{"compound": "Ra3Co(CN)3", "space_group": "P63/m", "method": "r2SCAN", "density [g/cm³]": 6.11, "energy above competing phases [meV/atom]": -90, "cohesive energy [eV/atom]": 5.25}